{"formula": "In₀.₈₁₂₅Ga₀.₁₈₇₅As/In₀.₂₅Al₀.₁₈₇₅Ga₀.₅₆₂₅Sb heterostructure, coherently strained to (001)-oriented InAs", "xc": "HSE06 + spin-orbit coupling", "conduction-band offset (In₀.₂₅Al₀.₁₈₇₅Ga₀.₅₆₂₅Sb minus In₀.₈₁₂₅Ga₀.₁₈₇₅As) [eV]": 1.02, "valence-band offset (In₀.₈₁₂₅Ga₀.₁₈₇₅As minus In₀.₂₅Al₀.₁₈₇₅Ga₀.₅₆₂₅Sb) [eV]": -0.582, "computed bandgap of In₀.₈₁₂₅Ga₀.₁₈₇₅As [eV]": 0.262, "computed bandgap of In₀.₂₅Al₀.₁₈₇₅Ga₀.₅₆₂₅Sb [eV]": 0.699}